DFT results

YPt2Al (space group Pnma, orthorhombic)
functional: PBE
density: 11.36 g cm⁻³
cohesive energy: 5.83 eV atom⁻¹
D(EF): 0.54 per eV per atom

TaSiAs (space group P4/nmm, tetragonal)
functional: PBE
enthalpy of formation: -0.51 eV atom⁻¹

hexagonal terbium hydroxide
functional: r2SCAN
enthalpy of formation: -2.12 eV atom⁻¹

KB3P4 (space group P-421m, tetragonal)
functional: r²SCAN+rVV10
enthalpy of formation: -0.37 eV atom⁻¹

LiZn3BO5 (space group C2221, orthorhombic)
functional: r2SCAN
net spin moment: 0.00 Bohr magnetons per atom

CaLa2C (space group R-3m, rhombohedral)
functional: PBE
density: 4.40 g cm⁻³
decomposition energy (negative if stable): 20 meV per atom
cohesive energy: 4.63 eV atom⁻¹
D(EF): 0.82 per eV per atom

CsFeOSe (space group C2/m, monoclinic)
functional: r2SCAN
density: 4.23 g cm⁻³
decomposition energy (negative if stable): 47 meV per atom
cohesive energy: 4.02 eV atom⁻¹

Cs3Lu2Cl9 (space group P-3m1, trigonal)
functional: HSE06
calculated min. direct gap: 6.26 eV

RbKNiP2 (space group Cmcm)
functional: r2SCAN
density: 3.23 g cm⁻³
decomposition energy (negative if stable): -12 meV per atom
cohesive energy: 3.19 eV atom⁻¹

WO3 (space group P31c)
functional: r²SCAN+D4
density: 7.89 g cm⁻³
decomposition energy (negative if stable): 42 meV per atom
experiment: WO3 (P21/c): density 7.16 g/cm³

TcNi6Ga (space group P4/mmm, tetragonal)
functional: r2SCAN
largest atomic magnetic moment: 0.95 μ_B
net magnetization: 0.27 T
abs((N_↑ − N_↓)/(N_↑ + N_↓)) at EF: 40 %
energy advantage of parallel spin alignment over the best alternative arrangement: 23 meV per magnetic atom

Pb2Ac2O7 (space group Fd-3m, cubic)
functional: r2SCAN
average volume per atom: 16.1 Å³ per atom

CsPt2S3 (space group R-3m, rhombohedral)
functional: r²SCAN+rVV10
average volume per atom: 25.2 Å³ per atom

NiO(OH) (space group P-3m1)
functional: r²SCAN+U
largest atomic magnetic moment: 1.53 μ_B
net magnetization: 0.34 T
abs((N_↑ − N_↓)/(N_↑ + N_↓)) at EF: 100 %

Ta2S4I (space group P-3m1, trigonal)
functional: r²SCAN+rVV10
average volume per atom: 22.1 Å³ per atom

CdGeN2 (space group Pna21)
functional: an optimally tuned hybrid (PBE-based)
tuned short-range Hartree–Fock exchange fraction: 19.6 %
spread of the WF selected for tuning: 1.59 Å²